Computed values

MgAg₅ (Amm2, #38) by r²SCAN -> g(EF) 0.28 per eV per atom